DFT results

GGA-PBEsol gives a neutral N vacancy (site 1 of 2) in In8N3As5 (I-4m2) (32-atom cell, from the pure elements) a defect formation energy of 0.3 eV.
r2SCAN+rVV10 predicts that the neutral O_i defect in titanium tin oxide (Ti6Sn2O) (P-3m1) (27-atom cell, from the pure elements) has a defect formation energy of -3.4 eV.
GGA-PBEsol gives the neutral Al_As defect (next to 1 Al and 3 B) in GaAl2BAs4 (R3m) (32-atom cell, from the pure elements) (remark: doubtful) a defect formation energy of 1.5 eV.
rev-vdW-DF2 gives the neutral V_Pd defect (next to 8 Pd and 4 Zr) in intermetallic ZrPd6Ga (P4/mmm) (32-atom cell, from the pure elements) (remark: doubtful: it includes the strain energy of another functional's geometry) a defect formation energy of 2.0 eV.